Simulation summary

Zr6CBi (R-3) was studied in r2SCAN meta-GGA, where its formation energy from the elements equals -0.4 eV per atom. Within r2SCAN+rVV10, La4SiTe2Se (P2/m, No. 10) is found to have a formation energy from the elements of -1.8 eV per atom. Within r2SCAN meta-GGA, RaAgF6 (R-3m) is found to have a formation energy from the elements of -2.2 eV per atom. PdCrTe3 (R-3) was studied in r2SCAN meta-GGA, where its formation energy from the elements equals -0.3 eV per atom. Within r2SCAN meta-GGA, Au2ZnAl (Cm) is found to have a formation energy from the elements of -0.3 eV per atom. C12H12ClFN2O3 (P-1, No. 2) was studied in r2SCAN+rVV10, where its formation energy from the elements equals -0.3 eV per atom. CuNpO4 (P21/c) was studied in r2SCAN+U, where its formation energy from the elements equals -2.3 eV per atom. Within r2SCAN meta-GGA, CsPb2O4 (R3m, No. 160) is found to have a formation energy from the elements of -1.1 eV per atom. Within r2SCAN meta-GGA, Pd4PtAu5 (P-1) is found to have a formation energy from the elements of -0.1 eV per atom. C15H11CrNO3 (P-1, No. 2) was studied in r2SCAN+rVV10, where its formation energy from the elements equals -0.2 eV per atom. Within r2SCAN meta-GGA, K2Po(OH)6 (R-3, No. 148) is found to have a formation energy from the elements of -1.3 eV per atom. Within r2SCAN+rVV10, AgMgBr3 (P-31m) is found to have a formation energy from the elements of -1.2 eV per atom.